Simulation summary

* rhombohedral NaNdSe2 in R-3m: HSE12 highest spin magnetic moment among all atomic sites 2.994 Bohr magnetons